| Formula | Space group | Case | Theory | Remark | Result |
|---|---|---|---|---|---|
| La1 Lu1 O3 | R-3c, rhombohedral | n-type conduction | HSE06+SOC | - | largest ratio of power factor to scattering time at room temperature with a thermopower of at least 100 μV/K in magnitude 3.2 ×10¹⁰ W/(m K² s) |
| Cs1 Fe1 La1 S3 | P2_1/m, monoclinic | - | r2SCAN+rVV10 shifted to the HSE06 gap | - | calculated E_onset − Eg 0.00 eV; photon energy at which the direct absorption coefficient reaches 10 μm⁻¹ 2.37 eV; direct absorption coefficient at 589 nm 0.00 per μm; ideal PCE at 0.5 μm absorber thickness (direct transitions only) 10.1 % |
| SrNi3 | R-3m | - | r2SCAN+SOC | - | MAE density 0.52 MJ/m³; magnetocrystalline anisotropy energy 0.078 meV per magnetic atom |
| Au2 Mg5 Sn2 | Cmce, orthorhombic | - | r²SCAN | - | principal component of the electric field gradient at the gold site -16.3 ×10²¹ V/m²; EFG asymmetry parameter η at the Au site 0.35; magnitude of the Au quadrupole coupling constant 215 MHz; Au NQR frequency ν_NQR (highest line) 110 MHz |
| Mg3 Mn1 Rh3 | R-3m, rhombohedral | - | r2SCAN+SOC | - | μ_orb of Mn (spins ∥ [−0.43 −0.87 1]) 0.018 Bohr magnetons; μ_orb of Rh (spins ∥ [−0.43 −0.87 1]) -0.006 Bohr magnetons; μ_orb of Mn (spins ∥ [0.30 0.59 1]) 0.023 Bohr magnetons; μ_orb of Rh (spins ∥ [0.30 0.59 1]) -0.002 Bohr magnetons |
| Al3 Ga1 P4 | P-43m, cubic | substitutional Ce impurity at the Ga site (Ce_Ga), Δμ at the growth limit of lowest defect ΔHf | r2SCAN with HSE06 band edges | further charges may be stable | defect formation energy at the valence band maximum (q = +1) 2.11 eV; defect formation energy at the valence band maximum (q = 0) 2.69 eV; defect formation energy at the valence band maximum (q = -1) 5.32 eV |
| Na5 Ni6 O12 | P1, triclinic | - | r2SCAN+U | - | Ni–O nearest-neighbor distance 1.87 Å; Na–O nearest-neighbor distance 2.25 Å |
| Hf2 Mn3 V1 | R-3m, rhombohedral | - | r2SCAN+SOC | - | magnetocrystalline anisotropy energy 1.0 meV per magnetic atom |
| Co1 Cr1 N2 | I-42d, tetragonal | - | r2SCAN+SOC | - | MAE density 0.070 MJ/m³; magnetocrystalline anisotropy energy 0.0091 meV per magnetic atom; anisotropy field 0.64 T; magnetic hardness parameter κ 1.08; theoretical (BH)_max 15 kJ/m³ |
| Al1 Co4 Ga1 Mn2 | P4/mmm, tetragonal | - | r2SCAN+SOC | - | orbital moment μL of Co for spins parallel to the c axis 0.013 Bohr magnetons; orbital moment μL of Ga for spins parallel to the c axis 0.002 Bohr magnetons; Co orbital moment for magnetization along the a axis 0.013 Bohr magnetons; Ga orbital moment for magnetization along the a axis 0.002 Bohr magnetons |
| TaCoNi2 | Pmmn | - | r2SCAN+SOC | - | orbital moment μL of Ta for spins parallel to the c axis 0.002 Bohr magnetons; Ta orbital moment for magnetization along the b axis 0.001 Bohr magnetons |
| Au2 Ba1 In2 Sr1 | P-3m1, trigonal | - | r²SCAN | - | principal component of the electric field gradient at the gold site 29.2 ×10²¹ V/m²; EFG asymmetry parameter η at the Au site 0.00 |
| Co4 Y1 | I4/mmm, tetragonal | - | r2SCAN+SOC | - | MAE density -0.094 MJ/m³; magnetocrystalline anisotropy energy -0.011 meV per magnetic atom |
| Cu1 La3 O1 | Cmcm, orthorhombic | - | r²SCAN | - | product of resistivity and electron mean free path along the least favourable axis 44.8 ×10⁻¹⁶ Ω m² |
| 4H-BaRhO3 | P63/mmc | - | r²SCAN | - | Curie point Tc 248 K; magnon stiffness 291 meV Å²; exchange stiffness coefficient 1.7 pJ/m |
| silver hollandite (AgMn4O8) | - | - | r²SCAN | - | Curie point Tc 62 K; magnetic ordering temperature in the mean-field approximation 73 K; paramagnetic Curie–Weiss temperature 73 K; bandwidth of spin-wave excitations 24 meV; magnon stiffness 55 meV Å²; exchange stiffness coefficient 2.1 pJ/m |